First-principles data

In3YSb2Te6 (Cm, #8) / MACE-MPA-0 (machine-learned potential) / lowest optical phonon at the zone centre (negative if imaginary): 36.40 cm⁻¹
ordered Mg0.25Cd0.25Zn0.5O (Pmm2, #25) / vdW-DF2 / lowest optical phonon at the zone centre (negative if imaginary): 61.36 cm⁻¹
In2Ga2AsSb3 (Pmm2) / r²SCAN / lowest optical phonon at the zone centre (negative if imaginary): 41.31 cm⁻¹
In2S2Se (R-3m) / LDA / lowest optical phonon at the zone centre (negative if imaginary): -38.18 cm⁻¹